RbCa₂BO₃Br₂ in R32 by DFT (PBEsol) (remark: doubtful) -> orientationally averaged effective hole mass (harmonic average) 7.459 m₀
Li₃LaSb₂ in P3̄m1 by LC-ωPBE -> theoretical energy gap 4.10 eV
SrMg₂As₂ in I4/mmm by BEEF-vdW -> V/N 25.1 Å³ per atom
Cu₂ZnPbS₄ in I4̄2m by DFT (r2SCAN) -> ρ 5.308 g cm⁻³, mean nearest-neighbour distance 2.340 angstrom, lattice constant a 5.509 angstrom, c-axis length 10.88 angstrom, avg. NN distance at the Pb site (4 neighbors) 2.599 angstrom
ZnTlAlSe₃Te in P1, -1.5% biaxial strain in the (001) plane by hybrid DFT (HSE06) -> V/N 27.6 Å³ per atom
Ti2SSe3 in Pm, +3% uniaxial strain along [100], other dimensions held by rVV10 -> lowest zone-center optical phonon frequency (negative if imaginary) -86.17 cm-1
TaWSi₂As₂ in P4mm by r2SCAN+SOC -> formation energy per atom -0.30 eV per atom
D022 HfAl3 in I4/mmm by PET-OMat-S (machine-learned potential) (remark: without LO-TO splitting) -> highest-frequency Γ mode without LO–TO splitting 315 cm-1
BaIrGe3 in Fmm2 by hybrid DFT (HSE06) -> density of states within about 0.4 eV of the Fermi energy 0.328 states/eV per atom
Au4Ag3 in I4/mmm by DFT (PBEsol) -> ρ 15.68 g cm⁻³, mean nearest-neighbour distance 2.868 angstrom, lattice constant a 2.870 angstrom, c-axis length 28.58 angstrom, avg. 1NN shell distance (Ag site) 2.931 angstrom
VFe₃Se₄ in P4̄3m by DFT (r2SCAN) (remark: doubtful) -> lowest zone-center optical phonon frequency (negative if imaginary) 64.70 cm-1
Li₂GeSe₂Te in Imm2 by optB88-vdW -> effective mass of electrons 0.31 m₀
CoPt₃Si₈ in Cmmm by SOGGA -> formation energy per atom -0.59 eV per atom
ordered Hf₀.₅Ti₀.₅B₂ in P6/mmm by hybrid DFT (HSE06) -> V/N 9.1 Å³ per atom
Ta₄SnC₂P in P6̄m2 by hybrid DFT (HSE06) -> theoretical energy gap 0.00 eV
BeInAlTeSe₃ in P1 by hybrid DFT (HSE06) -> theoretical energy gap 2.11 eV